Calculated properties

r²SCAN run on Y3NiPd2In3 in P-62m, no. 189 (remark: metallic, and in good metals electrons carry most of the heat) finished: bulk over shear modulus = 3.44, longitudinal sound speed = 4.12 km/s, transverse sound speed = 1.89 km/s, mean sound speed = 2.13 km/s, Debye temperature = 229 K, minimum lattice thermal conductivity = 0.57 W/(m K)
r²SCAN run on LiCuPuSe3 in Cmcm, no. 63 finished: quadrupole coupling size (Cu) = 1.14 MHz, highest NQR line (Cu) = 0.577 MHz
r2SCAN+rVV10 run on Pb2ReF8 in P-1, no. 2 finished: hole mass (at 11° from [011]) = 11 m_e, hole mass (at 10° from [1−11]) = 14 m_e, hole mass (at 11° from [110]) = 24 m_e
r2SCAN+rVV10 run on LiTeI4 in Cccm, no. 66 finished: absorption of a small sphere in water (400 to 700 nm) = 42 μm²/μm³, absorption of a small sphere in water (700 to 1350 nm) = 8.3 μm²/μm³
r²SCAN run on Y3Zr2NbN6 in C2/m (remark: metallic, and in good metals electrons carry most of the heat) finished: bulk over shear modulus = 1.45, longitudinal sound speed = 7.95 km/s, transverse sound speed = 4.77 km/s, mean sound speed = 5.28 km/s, Debye temperature = 670 K, minimum lattice thermal conductivity = 1.8 W/(m K)
r²SCAN run on Ti3RhSi3 in Cmcm finished: width of hyperbolic range = 0.00 eV, mean interband ε2 from 800 to 2500 nm = 43
r²SCAN run on CoUSe3 in Pnma, no. 62 finished: states at the Fermi level per eV per atom of its element (Co 3d) = 0.32, states at the Fermi level per eV per atom of its element (U 6d) = 0.068, states at the Fermi level per eV per atom of its element (U 5f) = 0.51, states at the Fermi level per eV per atom of its element (Se 4p) = 0.15
r²SCAN run on Zr7Ni3 in P63mc finished: mean Bader basin volume (Zr) = 18.4 Å³, mean Bader basin volume (Ni) = 22.2 Å³